Computed values

BaNi (P6₃/mmc)
functional: DFT (r2SCAN)
theoretical band gap: 0.00 eV

La2MgNiO5 (P21/m)
functional: r²SCAN+U
maximum on-site magnetic moment: 1.66 μ_B
J_s: 0.00 T
E(lowest non-FM order) − E(FM): -79 meV per magnetic atom